1. NdNi2Ge2 (space group I4/mmm): DFT-r2SCAN (remark: metallic, and in good metals electrons carry most of the heat) bulk/shear modulus ratio 2.25, longitudinal sound velocity 4.91 km/s, transverse speed of sound 2.59 km/s, mean sound speed 2.90 km/s, characteristic Debye temperature Θ 338 K, κ_min 0.86 W/(m·K)
2. scheelite lutetium orthovanadate: DFT-r2SCAN bulk/shear modulus ratio 2.47, longitudinal sound velocity 5.99 km/s, transverse speed of sound 3.07 km/s, mean sound speed 3.44 km/s, characteristic Debye temperature Θ 456 K, κ_min 1.3 W/(m·K)
3. Y2ZrO5 (space group Pnma): DFT-r2SCAN bulk/shear modulus ratio 1.79, longitudinal sound velocity 7.28 km/s, transverse speed of sound 4.12 km/s, mean sound speed 4.58 km/s, characteristic Debye temperature Θ 599 K, κ_min 1.7 W/(m·K)
4. Ru2SbAs3 (space group Pm): DFT-r2SCAN bulk/shear modulus ratio 1.41, longitudinal sound velocity 5.90 km/s, transverse speed of sound 3.56 km/s, mean sound speed 3.94 km/s, characteristic Debye temperature Θ 447 K, κ_min 1.1 W/(m·K)
5. W5Mo4Cr (space group P4/mmm): DFT-r2SCAN (remark: metallic, and in good metals electrons carry most of the heat) bulk/shear modulus ratio 2.11, longitudinal sound velocity 5.75 km/s, transverse speed of sound 3.10 km/s, mean sound speed 3.46 km/s, characteristic Debye temperature Θ 414 K, κ_min 1.1 W/(m·K)
6. Sr2CaSn6 (space group C2/m): DFT-r2SCAN (remark: metallic, and in good metals electrons carry most of the heat) bulk/shear modulus ratio 2.79, longitudinal sound velocity 3.18 km/s, transverse speed of sound 1.57 km/s, mean sound speed 1.76 km/s, characteristic Debye temperature Θ 167 K, κ_min 0.36 W/(m·K)
7. YPd2Zn2 (space group P2_1/m): DFT-r2SCAN (remark: metallic, and in good metals electrons carry most of the heat) bulk/shear modulus ratio 4.52, longitudinal sound velocity 3.87 km/s, transverse speed of sound 1.60 km/s, mean sound speed 1.81 km/s, characteristic Debye temperature Θ 207 K, κ_min 0.58 W/(m·K)
8. Mg30FeAlO32 (space group P4/mmm): r²SCAN+U bulk/shear modulus ratio 1.31, longitudinal sound velocity 9.56 km/s, transverse speed of sound 5.88 km/s, mean sound speed 6.49 km/s, characteristic Debye temperature Θ 918 K, κ_min 2.7 W/(m·K)
9. Nb2Ga5 (space group P4/mbm): DFT-r2SCAN (remark: metallic, and in good metals electrons carry most of the heat) bulk/shear modulus ratio 1.43, longitudinal sound velocity 5.60 km/s, transverse speed of sound 3.37 km/s, mean sound speed 3.73 km/s, characteristic Debye temperature Θ 431 K, κ_min 1.0 W/(m·K)
10. Ti8RhPd3 (space group P4/mmm): DFT-r2SCAN (remark: metallic, and in good metals electrons carry most of the heat) bulk/shear modulus ratio 2.32, longitudinal sound velocity 5.90 km/s, transverse speed of sound 3.09 km/s, mean sound speed 3.45 km/s, characteristic Debye temperature Θ 410 K, κ_min 1.1 W/(m·K)
11. C7H11MnN5O7 (space group P-1): r²SCAN+rVV10 bulk/shear modulus ratio 2.77, longitudinal sound velocity 4.13 km/s, transverse speed of sound 2.04 km/s, mean sound speed 2.29 km/s, characteristic Debye temperature Θ 323 K, κ_min 1.0 W/(m·K)
12. Sc4Pd2In5 (space group P2/m): DFT-r2SCAN (remark: metallic, and in good metals electrons carry most of the heat) bulk/shear modulus ratio 2.06, longitudinal sound velocity 4.36 km/s, transverse speed of sound 2.37 km/s, mean sound speed 2.64 km/s, characteristic Debye temperature Θ 284 K, κ_min 0.66 W/(m·K)
13. Zr2Cu7 (space group C2/m): DFT-r2SCAN (remark: metallic, and in good metals electrons carry most of the heat) bulk/shear modulus ratio 2.89, longitudinal sound velocity 5.13 km/s, transverse speed of sound 2.50 km/s, mean sound speed 2.81 km/s, characteristic Debye temperature Θ 349 K, κ_min 0.98 W/(m·K)
14. MnPt2Al4 (space group R-3m): DFT-r2SCAN (remark: metallic, and in good metals electrons carry most of the heat) bulk/shear modulus ratio 2.05, longitudinal sound velocity 5.39 km/s, transverse speed of sound 2.93 km/s, mean sound speed 3.27 km/s, characteristic Debye temperature Θ 391 K, κ_min 1.0 W/(m·K)
15. Mn3Pd7 (space group C2/m): DFT-r2SCAN (remark: metallic, and in good metals electrons carry most of the heat) bulk/shear modulus ratio 2.69, longitudinal sound velocity 4.80 km/s, transverse speed of sound 2.39 km/s, mean sound speed 2.69 km/s, characteristic Debye temperature Θ 325 K, κ_min 0.88 W/(m·K)
16. HfNi5Ge (space group P4/mmm): DFT-r2SCAN (remark: metallic, and in good metals electrons carry most of the heat) bulk/shear modulus ratio 2.62, longitudinal sound velocity 5.23 km/s, transverse speed of sound 2.63 km/s, mean sound speed 2.95 km/s, characteristic Debye temperature Θ 375 K, κ_min 1.1 W/(m·K)